Computed values

PET-OMat-S (machine-learned potential) gives Sc4MoIr3 (I4/mmm) a formation enthalpy of -0.7 eV per atom.

BEEF-vdW predicts that O9Sc4Sr3 (No. 146) (remark: doubtful: it includes the strain energy of another functional's geometry) has a formation enthalpy of -3.3 eV per atom.

SevenNet-0 (machine-learned potential) gives L21 Au2CeIn a formation enthalpy of -0.6 eV per atom.

MS-B86bl gives Fe3Rh (No. 59) (remark: doubtful: it includes the strain energy of another functional's geometry) a formation enthalpy of 0.3 eV per atom.